{"formula": "rhombohedral calcium nitride chloride", "sg": "#166", "case": "[1-100]–[11-20] shear strain: +3%", "xc": "TPSS", "total energy per atom referenced to zero strain [meV per atom]": 2.562, "shearing stress (τ) [GPa]": 1.404}
{"formula": "antimony sulfide", "case": "2D sheet, lattice fixed to that of Sb2Se3", "xc": "r2SCAN", "electron affinity χ [eV]": 4.49}